Within TASK on r2SCAN+rVV10 geometries, γ-polytype InSe (R3m) where Cd occupies 6.25% of the In sites, dopant density 1.1 × 10²¹ cm⁻³ (bulk, supercell with neutral dopants, site next to 3 Se and 1 In in the lower (−z) half-layer, fixed undoped r2SCAN+rVV10 lattice, Wyckoff site symmetry 3m, spin-orbit coupling omitted) (remark: not checked against measurements; another form is close in energy, and other methods may prefer it; the mass is rough, as the band is strongly mixed) is found to have a doped-to-undoped band velocity ratio at the Fermi surface, corrected for supercell band folding of 0.99.

AlP (space group F-43m) doped with 7.6×10²⁰ cm⁻³ Cd occupying 3.12% of the Al sublattice (neutral dopants in a periodic supercell, undoped r2SCAN lattice parameters, without SOC) was studied in HSE06 on r2SCAN geometries (remark: not checked against measurements; the mass is rough, as the band is strongly mixed), where its doped-to-undoped band velocity ratio at the Fermi surface, corrected for supercell band folding equals 0.95.

F-43m BP with [Si_B] = 2.7×10²¹ cm⁻³ (6.25% of B sites) (neutral dopants in a periodic supercell, undoped r2SCAN lattice parameters, without SOC) was studied in HSE06 on r2SCAN geometries (remark: not checked against measurements), where its doped-to-undoped band velocity ratio at the Fermi surface, corrected for supercell band folding equals 1.01, its fraction of spectral weight remaining in the unfolded band at the Fermi surface (FS) equals 97 %, its Si-projected weight of the band at E_F equals 5.8 % and its fraction of the band on the replaced host atom prior to doping, at the Fermi surface equals 2.4 %.

Within LAK on r2SCAN+rVV10 geometries, MoS2 (2H polytype, P63/mmc) containing 7.7×10²⁰ C atoms per cm³ on 2.08% of its S lattice sites (layered bulk crystal, periodic neutral dopants, pristine r2SCAN+rVV10 cell, no SOC) (remark: not checked against measurements) is found to have a valence-band velocity renormalisation factor relative to the pristine band, unfolded, at one hole per dopant of 0.76, a spectral weight remaining in the unfolded VB where the Fermi level would lie for one hole per dopant of 81 %, a C character of the VB at the one-hole-per-dopant Fermi level of 1.8 % and a pristine-crystal projected weight of the VB on the substituted atom at the level one hole per dopant would reach of 0.6 %.

β-Ga2O3:Y (C2/m, [Y] = 6.3×10²⁰ cm⁻³, on 1.67% of Ga sites) (uncharged dopants in a regular array, each next to 6 oxygen atoms, r2SCAN lattice as before doping, SOC ignored) was studied in r2SCAN meta-GGA (remark: not checked against measurements), where its zone-folding-corrected conduction-band group velocity relative to the undoped band's, at the Fermi level that one electron per dopant would give equals 0.99, its unfolded conduction-band spectral weight at the Fermi level expected for one electron per dopant equals 97 %, its Y contribution to the conduction band at the energy reached by filling it with one electron per dopant equals 0.3 % and its projected weight of the undoped conduction band on the atom to be replaced, at the level one electron per dopant would reach equals 0.9 %.

Within r2SCAN meta-GGA, β-Ga2O3:Se (C2/m, [Se] = 6.3×10²⁰ cm⁻³, on 1.11% of O sites) (neutral-dopant supercell, site adjacent to 3 Ga atoms (1 on tetrahedral sites), cell held at the pristine r2SCAN lattice, spin-orbit coupling omitted) (remark: not checked against measurements) is found to have a zone-folding-corrected conduction-band group velocity relative to the undoped band's, at the Fermi level that one electron per dopant would give of 1.01, an unfolded conduction-band spectral weight at the Fermi level expected for one electron per dopant of 97 %, a Se contribution to the conduction band at the energy reached by filling it with one electron per dopant of 0.9 % and a projected weight of the undoped conduction band on the atom to be replaced, at the level one electron per dopant would reach of 0.6 %.

wurtzite CdS (P63mc) with Br on 1.39% of the S sites (2.8×10²⁰ cm⁻³) (periodic array of neutral dopants, at the undoped r2SCAN+rVV10 lattice, no spin-orbit coupling) was studied in TASK on r2SCAN geometries (remark: not checked against measurements), where its doped-to-undoped band velocity ratio at the Fermi surface, corrected for supercell band folding equals 1, its fraction of spectral weight remaining in the unfolded band at the Fermi surface (FS) equals 98 %, its Br-projected weight of the band at E_F equals 0.6 % and its fraction of the band on the replaced host atom prior to doping, at the Fermi surface equals 0.6 %.

InGaZnO4 (R3m) with V on 11.1% of the Zn sites (1.4×10²¹ cm⁻³) (crystal with Ga and Zn in separate layers, periodic array of neutral dopants, at the undoped r2SCAN lattice, no spin-orbit coupling) was studied in r2SCAN meta-GGA (remark: not checked against measurements), where its doped-to-undoped band velocity ratio at the Fermi surface, corrected for supercell band folding equals 0.98, its fraction of spectral weight remaining in the unfolded band at the Fermi surface (FS) equals 97 %, its V-projected weight of the band at E_F equals 1.6 % and its fraction of the band on the replaced host atom prior to doping, at the Fermi surface equals 0.8 %.

Within HSE06 on r2SCAN geometries, SiGe (space group F-43m) doped with 7.3×10²⁰ cm⁻³ Be occupying 3.12% of the Si sublattice (atomically ordered alloy, neutral dopants on a regular lattice, r2SCAN cell of the dopant-free crystal, SOC off) (remark: not checked against measurements) is found to have a doped-to-undoped band velocity ratio at the Fermi surface, corrected for supercell band folding of 1.01, a fraction of spectral weight remaining in the unfolded band at the Fermi surface (FS) of 83 %, a Be-projected weight of the band at E_F of 4.6 % and a fraction of the band on the replaced host atom prior to doping, at the Fermi surface of 1.3 %.

Within LAK on r2SCAN geometries, the P42/mnm phase of SnO2 containing 1.1×10²¹ vanadium atoms per cm³ in place of 4.17% of its tin atoms (neutral dopants in a periodic supercell, undoped r2SCAN lattice parameters, without SOC) (remark: not checked against measurements) is found to have a zone-folding-corrected conduction-band group velocity relative to the undoped band's, at the Fermi level that one electron per dopant would give of 0.88, an unfolded conduction-band spectral weight at the Fermi level expected for one electron per dopant of 91 %, a V contribution to the conduction band at the energy reached by filling it with one electron per dopant of 2.8 % and a projected weight of the undoped conduction band on the atom to be replaced, at the level one electron per dopant would reach of 2.3 %.

wurtzite CdS (P63mc) with Ga on 2.78% of the Cd sites (5.5×10²⁰ cm⁻³) (periodic array of neutral dopants, at the undoped r2SCAN+rVV10 lattice, no spin-orbit coupling) was studied in TASK on r2SCAN geometries (remark: not checked against measurements), where its doped-to-undoped band velocity ratio at the Fermi surface, corrected for supercell band folding equals 0.96, its fraction of spectral weight remaining in the unfolded band at the Fermi surface (FS) equals 77 %, its Ga-projected weight of the band at E_F equals 12 % and its fraction of the band on the replaced host atom prior to doping, at the Fermi surface equals 1.5 %.

Zn2SnO4 (P4122) with F on 3.12% of the O sites (1.5×10²¹ cm⁻³) (periodic array of neutral dopants, site beside 3 Zn and 1 Sn, at the undoped r2SCAN lattice, site symmetry 1, no spin-orbit coupling) was studied in HSE06 on r2SCAN geometries (remark: not checked against measurements; another form is close in energy, and other methods may prefer it), where its doped-to-undoped band velocity ratio at the Fermi surface, corrected for supercell band folding equals 1.01, its fraction of spectral weight remaining in the unfolded band at the Fermi surface (FS) equals 98 %, its F-projected weight of the band at E_F equals 1.2 % and its fraction of the band on the replaced host atom prior to doping, at the Fermi surface equals 1.6 %.